Calculated properties

compound; system; functional; remark; O K-edge absorption onset at a cross section of 0.25 Mb [eV]; O K-edge XAS intensity-weighted average energy (IWAE, 528–548 eV) [eV]; O K-edge XANES peak energy (peak 1 of 3) [eV]; O K-edge XAS peak position (peak 2 of 3) [eV]; energy of the 3rd of 3 peaks in the O K-edge XAS spectrum [eV]
amorphous gallium zinc oxide with an atomic Ga:Zn ratio of 1:1; O atom (neighbours Ga at 1.88 Å (which has 5 O), Zn at 1.91 Å (4 O), Zn at 1.98 Å (5 O), Zn at 2.34 Å (5 O)), melt-quench model no. 4, without defects, 1 eV smearing, energy calibration from the experimental ZnO peak position; r²SCAN with half a core hole; "such values missed their lab check; a learned potential made the glass"; 532.23; 539.08; 534.7; 537.8; 541.0